DFT results

formula & space group & method & remark & electron effective mass [electron masses] \\
\hline
Ba$_{2}$MgCl$_{6}$ & P-62m & DFT-r2SCAN & - & 0.57 \\
KRbCdZn2Se4 & Cm & r2SCAN+D4 & - & 0.21 \\
Rb2CaCl4 & I4/mmm & DFT-r2SCAN & - & 0.46 \\
MoGaOCl4 & C2 & rVV10 & doubtful & 1.85 \\
ScRhZn$_{3}$Cd & R3m & AM05 & - & 1.18 \\
SrLuAuS$_{3}$ & Cmcm & vdW-DF & - & 0.74 \\
Cu$_{2}$ZnSnO$_{4}$ & C2/m & DFT-PBEsol & - & 0.47 \\
NaLi3O2 & Pn-3m & DFT-PBEsol & - & 0.54 \\
PbCd$_{3}$Se$_{3}$S & Cm & DFT-PBEsol & - & 0.69 \\
Al2B2PAs3 & Cm & TASK & - & 0.27 \\
Rb$_{2}$GeClBr$_{3}$ & Immm & DFT-r2SCAN & - & 0.18 \\
RbInC$_{2}$O$_{6}$ & R-3 & mBEEF & doubtful & 0.91 \\
Zn2SeCl2 & P-3m1 & PBEsol+D3 & - & 0.26 \\
Zn$_{2}$InGa$_{3}$O$_{8}$ & R-3m & DFT-r2SCAN & - & 0.25 \\
KMg$_{2}$Cd$_{2}$As$_{3}$ & R-3m & HISS & - & 0.10 \\
LuGaO$_{3}$ & R32 & TASK & - & 0.38 \\
MgZn$_{2}$S$_{2}$Se & I-4m2 & DFT-r2SCAN & - & 0.20 \\
BaCu2GeSe4 & I222 & DFT-r2SCAN & - & 0.38 \\
Ba$_{2}$CdC$_{3}$N$_{6}$ & C2/m & DFT-r2SCAN & - & 0.68 \\
BaMg$_{3}$Te$_{4}$ & P6$_{3}$/mmc & GLLB-SC & - & 0.38 \\
CsNaSn$_{2}$Cl$_{6}$ & R3 & SG4 & - & 1.21 \\
Fr$_{2}$RbH$_{3}$ & I4/mmm & revTPSS & - & 0.45 \\
KGaF3 & P-1 & DFT-r2SCAN & - & 0.96 \\
MgCdZn$_{2}$S$_{4}$ & I-42m & WC & - & 0.18 \\
AlInSe$_{4}$ & C2/m & PBEsol+D3(BJ) & doubtful & 0.15 \\
Ag$_{2}$HgSnS$_{4}$ & I-42m & r2SCAN+D3(BJ)-ATM & - & 0.07 \\
Rb2ScInBr6 & R-3 & DFT-r2SCAN & doubtful & 1.20 \\
Rb$_{2}$CsIrCl$_{6}$ & I4/m & DFT-PBEsol & doubtful & 0.88 \\
CaB$_{2}$S$_{4}$ & Cccm & DFT-PBEsol & - & 0.59 \\
BePb$_{4}$SSe$_{4}$ & R3m & r2SCAN+SOC & - & 0.78 \\
CdHgBe$_{5}$S$_{7}$ & R3m & DFT-r2SCAN & - & 0.51 \\
BeZn3Te2S2 & C2 & PBEsol+D3 & - & 0.15 \\